First-principles data

We ran r²SCAN+rVV10//rev-vdW-DF2 on the reaction RhCp(CO)2* → Rh(cyclo[CCHCHCHCH])(CO)2* + H* on Rh(100) (remark: the same calculation in rev-vdW-DF2 missed its lab check) and found that its transition-state level on the energy profile, with the gas-phase reactant as zero is -4.28 eV.
We ran rev-vdW-DF2 on CH3CH(CH3)OH* → CH3C(CH3)OH* + H* on Ru(0001) with 1.9 chd per nm² (1.59 nm² cell, chd: 1,3-cyclohexadiene) (remark: this method missed its lab check on clean surfaces' barriers; any barrier to entering the layer is left out) and found that its transition-state level on the energy profile, with the gas-phase reactant as zero is 0.10 eV.